First-principles data

CaIrSi3 (space group I4mm) by r²SCAN+rVV10 -> theoretical density 6.12 g cm⁻³, formation energy with respect to competing phases -2 meV atom⁻¹, cohesion energy 5.52 eV atom⁻¹, N(EF) 0.37 per eV per atom
titanium dioxide (space group Pnnm) by DFT-r2SCAN -> theoretical density 3.79 g cm⁻³, cohesion energy 6.68 eV atom⁻¹; vs measured: TiO2 (phase not stated): cohesive energy 6.45 eV per atom (heats of formation); TiO2 (rutile, P42/mnm): density 4.2 g/cm³ (293 K)
NiYbGeF (space group P4/nmm) by DFT-r2SCAN -> theoretical density 8.71 g cm⁻³, cohesion energy 4.73 eV atom⁻¹, N(EF) 0.50 per eV per atom
cubic perovskite thallium cadmium fluoride by DFT-r2SCAN -> theoretical density 7.24 g cm⁻³, formation energy with respect to competing phases 8 meV atom⁻¹, cohesion energy 3.41 eV atom⁻¹; vs measured: density 7.309 g/cm³ (perovskite (cubic), 298 K, X-ray)
ZrCu5 (space group F-43m) by DFT-r2SCAN -> theoretical density 8.55 g cm⁻³, formation energy with respect to competing phases -7 meV atom⁻¹, cohesion energy 4.33 eV atom⁻¹, N(EF) 0.63 per eV per atom
Ge₃SiS₂F₆ (space group P31m) by DFT-r2SCAN -> theoretical density 3.54 g cm⁻³, formation energy with respect to competing phases 137 meV atom⁻¹, cohesion energy 4.21 eV atom⁻¹
BiLiS₂ (space group Fd-3m) by r²SCAN+D4 -> theoretical density 5.46 g cm⁻³, formation energy with respect to competing phases -5 meV atom⁻¹
Ni8Bi8SI2 (space group Pmmn) by r²SCAN+rVV10 -> theoretical density 8.87 g cm⁻³, formation energy with respect to competing phases 11 meV atom⁻¹, cohesion energy 3.61 eV atom⁻¹, N(EF) 0.47 per eV per atom
BaNaP (space group P4/nmm) by r²SCAN+rVV10 -> theoretical density 3.78 g cm⁻³, formation energy with respect to competing phases 21 meV atom⁻¹, cohesion energy 3.28 eV atom⁻¹
Al2SnO4 (space group Ama2) by r²SCAN+rVV10 -> theoretical density 4.06 g cm⁻³, formation energy with respect to competing phases 108 meV atom⁻¹, cohesion energy 5.91 eV atom⁻¹
NaCl-type tin monophosphide by DFT-r2SCAN -> theoretical density 5.81 g cm⁻³, cohesion energy 3.32 eV atom⁻¹, N(EF) 0.304 per eV per atom; vs measured: density 5.86 g/cm³ (NaCl type, high-pressure phase quenched to ambient, powder X-ray diffraction)
B2 CdLa by DFT-r2SCAN -> theoretical density 6.87 g cm⁻³, formation energy with respect to competing phases -31 meV atom⁻¹, N(EF) 0.98 per eV per atom
NiAs-type vanadium phosphide, without spin polarization by DFT-r2SCAN -> theoretical density 5.12 g cm⁻³, cohesion energy 4.92 eV atom⁻¹, N(EF) 0.606 per eV per atom; vs measured: VP (hexagonal, P63/mmc): density 5 g/cm³ (theoretical density)
Al₂Pd₂Mg (space group P-3m1) by DFT-r2SCAN -> theoretical density 5.80 g cm⁻³, formation energy with respect to competing phases 61 meV atom⁻¹, cohesion energy 4.13 eV atom⁻¹, N(EF) 0.35 per eV per atom
PdLaH₄ (space group Cmcm) by DFT-PBEsol -> theoretical density 6.73 g cm⁻³, N(EF) 0.15 per eV per atom
InBiTeSe₂ (space group R3m) by r²SCAN+rVV10 -> theoretical density 6.97 g cm⁻³, formation energy with respect to competing phases 68 meV atom⁻¹, cohesion energy 3.06 eV atom⁻¹
Ba3W2O9 (space group R-3c) by DFT-r2SCAN -> theoretical density 7.36 g cm⁻³, formation energy with respect to competing phases 0 meV atom⁻¹, cohesion energy 6.32 eV atom⁻¹
Ta₂LiNaN₄ (space group R-3m) by DFT-r2SCAN -> theoretical density 8.34 g cm⁻³, formation energy with respect to competing phases 25 meV atom⁻¹, cohesion energy 5.89 eV atom⁻¹
Sn₃AuBa (space group I4mm) by DFT-r2SCAN -> theoretical density 8.02 g cm⁻³, formation energy with respect to competing phases -18 meV atom⁻¹, cohesion energy 3.61 eV atom⁻¹, N(EF) 0.23 per eV per atom
HgYKTe₃ (space group Cmcm) by r²SCAN+rVV10 -> theoretical density 5.88 g cm⁻³, formation energy with respect to competing phases 16 meV atom⁻¹, cohesion energy 3.40 eV atom⁻¹
Zn2SeCl2 (space group P-4m2) by r²SCAN+rVV10 -> theoretical density 4.04 g cm⁻³, formation energy with respect to competing phases 18 meV atom⁻¹, cohesion energy 2.91 eV atom⁻¹
PtPd₂Se₂Br₂ (space group Immm) by r²SCAN+rVV10 -> theoretical density 7.30 g cm⁻³, formation energy with respect to competing phases 17 meV atom⁻¹, cohesion energy 3.71 eV atom⁻¹
magnesium chlorite (space group P2₁) by r²SCAN+rVV10 -> theoretical density 2.67 g cm⁻³, cohesion energy 3.00 eV atom⁻¹
RhK₃H₆F₁₂ (space group R-3) by r²SCAN+rVV10 -> theoretical density 2.86 g cm⁻³, formation energy with respect to competing phases 12 meV atom⁻¹, cohesion energy 3.66 eV atom⁻¹